Formula & Symmetry & Theory & Remark & Mixing enthalpy with respect to Pnma ZnGeO$_{3}$ and Pnma ZnSiO$_{3}$ [meV/atom] \\
\hline
triclinic Zn$_{4}$SiGe$_{3}$O$_{12}$ & P-1, #2 & LDA & doubtful: it includes the strain energy of another functional's geometry & 5.372 \\